First-principles data

(001)-oriented SrRuO₃/P4mm-PbTiO₃/SrRuO₃ heterostructure with RuO₂-terminated electrodes under short-circuit boundary conditions, 17 cation planes thick, ending in PbO, cubic perovskite SrRuO3 strained to fit the film, abrupt single-domain model, with Sr in place of all the outermost cations at its top interface, polarized away from the top interface, planes counted from the interface that the polarization points away from | r2SCAN+rVV10 (remark: not checked against measurements) | Fermi-level density of states of cation layer 7: 2.4e-06 per eV per cation | Fermi-level density of states of cation layer 8: 4.6e-07 per eV per cation | Fermi-level density of states of cation layer 9: 2.7e-07 per eV per cation | Fermi-level density of states of cation layer 10: 1.8e-06 per eV per cation | Fermi-level density of states of cation layer 11: 1e-06 per eV per cation | Fermi-level density of states of cation layer 12: 4.3e-05 per eV per cation